Simulation summary

GGA-PBEsol predicts that Be2Nb in P6/mmm has a lowest zone-center optical phonon frequency (negative if imaginary) of 421.4 1/cm.

HSE gives BaLa3Al8 in P3m1 a theoretical bandgap of 0.00 eV.